crystal & space group & case & theory & result \\
\hline
cubic Nb7Ge & Pm-3, #200 & - & DFT-LDA & density of states within about 0.2 eV of the Fermi level 0.882 states/eV per atom \\
tetragonal TaRh & P4/nmm, #129 & - & DFT (PBEsol) & lowest optical phonon at the zone centre (negative if imaginary) 119.8 cm⁻¹ \\
hexagonal NiGe & P63/mmc, #194 & - & r2SCAN meta-GGA & density 7.929 g/cm³; mean distance to the nearest neighbour 2.413 Å; lattice constant a 3.605 Å; lattice constant c 4.889 Å; mean distance from the Ge site to its 6 nearest neighbours 2.413 Å \\
tetragonal CuInSn & P42/mmc, #131 & - & WC & density of states within about 0.2 eV of the Fermi level 0.337 states/eV per atom \\
hexagonal FrCdCl3 & P63/mmc, #194 & - & DFT (PBEsol) & bulk modulus 14 GPa \\
tetragonal Rh3Pt & I4/mmm, #139 & - & rMS-RPBEl & density of states within about 0.2 eV of the Fermi level 1.380 states/eV per atom; mean Fermi velocity 4.257 10⁵ m/s \\
tetragonal LaRh2Ge2 & I4/mmm, #139 & - & WC & density of states within about 0.2 eV of the Fermi level 0.558 states/eV per atom \\
rhombohedral ordered Cd0.25Mg0.75S & R3m, #160 & under 0.5 GPa pressure & HSE06 hybrid DFT & volume 23.2 Å³/atom \\